{"formula": "Si(100)-(2×1), with one H on each dimer atom", "case": "etch step (*O)(*Si)(*SiH)SiF + HF(g) + H2O(g) → (*O)(*SiH)SiF2 + *SiH + H2O(g) (HF breaking the Si-Si back bond, with H2O as the proton's relay; O inserted in one of its back bonds), 1.18 nm² cell", "xc": "HSE06-D3(BJ)//r²SCAN+rVV10 with a ωB97M-V cluster correction", "remark": "r2SCAN+rVV10 missed its lab check on barriers; a higher saddle may lie on the way; the saddle covers only a later part of the step; the saddle covers only part of the step", "backward activation energy E_a,b (adsorbed products as reference) [eV]": 2.10}
{"formula": "a C dangling bond (backed by three Si) near the interface of SiO2 on the polar faces of 4H-SiC", "case": "0.8 Å into the 4H-SiC from interface 2, the C face, (000-1), of 4H-SiC against SiO2, total charge 0, reaction: C• + H2 → C-H + H", "xc": "HISS", "remark": "one path at one site in one model; the products have a lower arrangement; the same calculation in HSE06 missed its lab check", "E_a,rev [eV]": 0.26, "reaction energy [eV]": -0.13}
{"formula": "an O vacancy near the interface of amorphous SiO2 on amorphous InGaZnO4", "case": "2.2 Å into the amorphous InGaZnO4 from interface 2, total charge +1, reaction: H in the O vacancy → the vacancy + H on a nearby anion", "xc": "HISS", "remark": "one path at one site in one model; the products have a lower arrangement; not checked against measurements", "E_a,rev [eV]": 1.26, "reaction energy [eV]": 0.25}
{"formula": "Ru(0001) with a terrace O density of 1.0 per nm²", "case": "etch step *RuO3 + *O → RuO4(g) (the Ru is an adatom, and takes O from the terrace), 1.01 nm² slab cell", "xc": "r²SCAN+rVV10", "remark": "not checked against measurements; a higher saddle may lie on the way; a structure isn't fully relaxed; the saddle may be that of another motion", "activation energy of the reverse reaction, measured from an intermediate [eV]": 0.18}
{"formula": "fluorinated β-Ga2O3(010), with 2.9 terminal F and 8.7 bridging F per nm²", "case": "etch step *GaF3 + HCl(g) → *GaF3-Cl + H (on 1 O) (HCl splitting its H-Cl bond), A_cell = 1.37 nm²", "xc": "rev-vdW-DF2//r²SCAN+rVV10", "remark": "not checked against measurements; other bonds change too; the product isn't quite the equation's; the surface is metastable, as it has a lower form", "E_a,rev [eV]": 1.59}
{"formula": "O vacancy near the amorphous HfO₂/amorphous In₃GaZn₂O₈ interface", "case": "2.0 Å into the amorphous HfO2 from interface 1, total charge +1, reaction: H in the O vacancy → the vacancy + H on a nearby anion", "xc": "DFT (r2SCAN)", "remark": "one path at one site in one model; may include a change elsewhere in the stack; the products have a lower arrangement; not checked against measurements", "E_a,rev [eV]": 0.33, "reaction energy [eV]": 1.54}
{"formula": "α-cristobalite SiO₂(101) surface with 4.9 single silanols/nm²", "case": "etch step (*O)3Ti(OH) + HF(g) + H2O(g) → (*O)3TiF + H2O(g) + H2O(g) (HF replacing OH, with H2O as the proton's relay; Ti in place of the reacting Si atom), A_cell = 1.63 nm²", "xc": "rev-vdW-DF2//r²SCAN+rVV10", "remark": "r2SCAN+rVV10 missed its lab check on barriers; a barrierless path may exist; a higher saddle may lie on the way; the saddle covers only a later part of the step; the saddle covers only part of the step", "backward activation energy E_a,b (adsorbed products as reference) [eV]": 0.19}
{"formula": "an O vacancy near the interface of Si4O5N2 on Si(001)", "case": "4.7 Å into the amorphous Si4O5N2 from interface 1, total charge 0, reaction: among the atoms of Si-Si + a free H atom, a step that forms Si-H", "xc": "DFT (r2SCAN)", "remark": "one path at one site in one model; a more direct path may be much lower; a doubtful saddle; no saddle lies above both ends; more than one step, with one saddle converged; not checked against measurements", "E_a,rev [eV]": 3.01}
{"formula": "near-interface regular Zn–O bond, a-HfO₂ on a-InGaZnO₄", "case": "0.4 Å into the amorphous HfO2 from interface 1, total charge 0, reaction: Zn-O + H2 → Zn-H + H-O", "xc": "r²SCAN+rVV10", "remark": "one path at one site in one model; the products have a lower arrangement; not checked against measurements", "E_a,rev [eV]": 0.37}
{"formula": "GaAs(110), with one OH on each top Ga and one H on each top As", "case": "etch step *Ga + *AsH2 + HCl(g) → *Ga-Cl + AsH3(g) (HCl turning AsH2 into AsH3; once the site has reacted with 1 HCl), 1.35 nm² cell", "xc": "RPBE//r²SCAN+rVV10", "remark": "not checked against measurements; a barrierless path may exist; a higher saddle may lie on the way; a lower path may exist; a surface atom is also pulled from its site; the saddle covers only a later part of the step; the saddle covers only part of the step; the surface is metastable, as it has a lower form", "transition-state energy relative to the adsorbed products [eV]": 0.22}
{"formula": "otherwise adsorbate-free Si(001) 2×1 surface with one Ge atom in the subsurface directly under the adsorption site", "case": "reaction SiH3* → SiH2* + H* (decomposition of an adsorbed fragment; the group's H moves to a surface Si atom that is three or more bonds from its site, and its Si atom bonds to a surface Si atom that is bonded to its site) at the two atoms of one dimer (Si-SiH3 and Si-H), in-plane supercell area 2.36 nm²", "xc": "RPBE//r²SCAN+rVV10", "remark": "r2SCAN+rVV10 missed its lab check on barriers; a bare dimer is flat rather than buckled in some state; a spin crossing wasn't calculated; a structure isn't fully relaxed; the product isn't quite the equation's", "activation energy of the reverse reaction starting from an intermediate [eV]": 0.41}
{"formula": "regular O atom near the a-Al₂O₃/a-InGa₃Zn₂O₈ interface", "case": "6.5 Å into the amorphous InGa3Zn2O8 from interface 2, total charge +1, reaction: O-H → H on another O, sought towards the channel's middle", "xc": "DFT (r2SCAN)", "remark": "one path at one site in one model; not checked against measurements", "E_a,rev [eV]": 0.44}